formula, case, theory, remark, result
a-SiO2 surface covered with fluorine at 4.1 atoms/nm², "reaction MoOCl4 → MoOCl4* (with its Mo=O added across a bond of the surface's Si, which opens), surface cell area 1.45 nm²", ωB97M-V//r²SCAN+rVV10, r2SCAN+rVV10 missed its lab check on barriers; a higher saddle may lie on the way; one patch of a glass that a learned potential made; the slab has a lower form, energy barrier with respect to the adsorbed state 1.75 eV; transition-state energy relative to the separated reactants 0.97 eV
clean copper (111) surface, "HfCl4 adsorbed on a full inhibitor layer of p-toluidine (bound by toluidine → C7H8N* + ½ H2; 4.0 per nm²), less one molecule per cell,, surface cell area 1.48 nm²", transition-state theory on r²SCAN+rVV10, not checked against measurements; it binds more strongly between the inhibitors; with estimated vibrations, "Ea(molecular desorption, 250 °C) in the Arrhenius rate law 0.44 eV; log10 of the pre-exponential for desorption of the adsorbed molecule without reaction, in s⁻¹, at 250 °C 16.5; log10 k_des (k_des in s⁻¹) for desorption of the intact molecule at 150 °C 11.2; log10 k_des (k_des in s⁻¹) for desorption of the intact molecule at 250 °C 12.3; log10 k_des (k_des in s⁻¹) for desorption of the intact molecule at 350 °C 12.9"
amorphous HfO2 with 6.7 OH/nm², "reaction O-H* + ZnEt2 → O-ZnEt* + C2H6 (ZnEt2 = diethylzinc), surface cell area 1.19 nm²", rev-vdW-DF2//r²SCAN+rVV10, r2SCAN+rVV10 missed its lab check on barriers; one patch of a glass that a learned potential made, energy barrier with respect to the adsorbed state 0.57 eV; transition-state energy relative to the separated reactants -0.18 eV
clean ruthenium (0001) surface, "Co(CO)3(NO) adsorbed on a full inhibitor layer of (dimethylamino)trimethylsilane (bound by SiMe3(NMe2) → SiC5H14N* + ½ H2; 1.9 per nm²), less one molecule per cell,, surface cell area 1.57 nm², p = 10 Pa", transition-state theory on optB88-vdW//r²SCAN+rVV10, not checked against measurements; with estimated vibrations, "log10 of the equilibrium fractional coverage by the intact molecule at 250 °C, ignoring reactions 0.0"
bare TiN(100), "reaction [C2H5S]* + Ru(tmm)(CO)3 → [C2H5S]Ru(tmm)(CO)2* + CO (Ru(tmm)(CO)3 = tricarbonyl(trimethylenemethane)ruthenium) at a full inhibitor layer of diethyl disulfide (bound by Et2S2 → 2 C2H5S*; 2.8 per nm²), 1.78 nm² cell", rev-vdW-DF2//r²SCAN+rVV10, "not checked against measurements; a higher saddle may lie on the way; from a constrained structure, not a true saddle", transition-state energy relative to the separated reactants 2.31 eV
"amorphous WO3 with 4.1 OH per nm² (a model of tungsten's native oxide), carrying the product of O-H* + Mo(MeCp)(CO)2(NO) → O-Mo(CO)2(NO)* + MeCpH", "H2 adsorbed, surface cell area 1.46 nm²", optB88-vdW//r²SCAN+rVV10, not checked against measurements; includes a rearrangement of the surface; one patch of a glass that a learned potential made; the precursor's own reaction is doubtful, molecular adsorption energy (negative if bound) -0.35 eV
bare Cu(111) versus amorphous InGaZnO4 with 6.9 OH per nm², "initial uptake of tetrakis(tert-butoxo)hafnium with no inhibitor, precursor at 10 Pa", transition-state theory on rev-vdW-DF2//r²SCAN+rVV10 (no better than guessing on published processes), "this method missed its lab check on sticking probabilities; first steps on ideal surfaces, not a film's selectivity; one patch of a glass that a learned potential made; the limits are for a further step that takes 1 s or no time; the slab has a lower form; this approach missed its lab check on selectivity; uptake on InGaZnO4 may be too high", "lower bound on log10 of the ratio of uptake rates, Cu(111) to InGaZnO4, at 250 °C -7.8; lower bound on log10 of the ratio of uptake rates, Cu(111) to InGaZnO4, at 350 °C -9.7; upper limit of log10 of the uptake rate on Cu(111) over that on InGaZnO4 at 250 °C -4.9; upper limit of log10 of the uptake rate on Cu(111) over that on InGaZnO4 at 350 °C -5.4"
bare Ir(111), "reaction MoO2Cl2 → MoO2Cl* + Cl* at a full inhibitor layer of aniline (bound by aniline → aniline*; 1.3 per nm²), 1.59 nm² cell", r²SCAN+rVV10, -, length of the reacting Mo–Cl bond in the transition-state structure 3.93 angstrom; length of the reacting Mo–Ir bond in the transition-state structure 2.36 angstrom; length of the reacting Cl–Ir bond in the transition-state structure 2.43 angstrom